First-principles data

When Cr substituting for Ga ($\mathrm{Cr_{Ga}}$) in Al$_3$GaP$_4$ [P$\bar{4}$3m] (an ordered alloy) is calculated with HSE06 (remark: this method missed its lab check on levels), the zero-phonon transition energy for hole capture by the q = -1 defect is 1.25 eV, the relaxation energy for hole capture in charge state -1 is 0.22 eV, the mean phonon energy E$_{ph}$ for capture of a hole by the -1 charge state is 40 meV, the S (Huang–Rhys, lower bound) for h⁺ capture at q = -1 is 5.5, the crossing-point barrier for nonradiative multiphonon hole capture by the center in charge state -1 is 1.22 eV and the emission maximum assuming radiative hole capture by a center of charge -1 is 1.03 eV.
When the reaction Ga-O + H2O → Ga-OH + H-O of one molecule with one Ga-O bond in non-crystalline InGaZnO$_4$ (at one 1.84 Å bond picked as typical, with the attacked Ga bonded to 4 O, and the leaving O to 2 Ga and 1 Zn at angles of 115° and 122° to the bond) is calculated with transition-state theory on r2SCAN+rVV10 (remark: not checked against measurements; a learned potential made the glass; other bonds change too; the search is unsure in glasses with a metal; includes the molecule's move from another atom, where it may react more easily; the attacked bond doesn't fully break; a higher saddle may lie on the way; no tunnelling or back reaction), the log10 of the first-order rate constant in s⁻¹ at 400 °C for a molecule adjacent to the bond is 5.1 and the log10 of the first-order rate constant in s⁻¹ at 900 °C for a molecule adjacent to the bond is 8.7.
We ran rev-vdW-DF2 on the fragmentation of surface-bound Rh(CH$_2$CHCH$_2$)(CO)$_2$ into surface-bound Rh(CH$_2$CHCH$_2$)(CO) and CO on the (211) face of rhodium initially covered by 7.5 CO/nm² (1.07 nm² cell) and found that its d(Rh–C) at the transition state for the bond being cleaved is 2.35 angstrom, its imaginary frequency of the transition state (magnitude, rigid slab) is 134 cm⁻¹, its q$_{Bader}$(ads) at the TS is -0.03 e and its zero-point energy correction to the forward activation energy is -0.03 eV.
We ran r2SCAN + T-matrix on Re substituting for Si ($\mathrm{Re_{Si}}$) in 3C-carborundum (charge +1, 2 unpaired electrons) (remark: not checked against measurements; the defect's scattering is probably a little low; a charged defect's resonance can depend on the cell's size; leaves out scattering by the defect's spin or reorientation) and found that its frequency of the lowest phonon-scattering resonance, sharp or broad, determined from scattering phase shifts is 3.8 THz.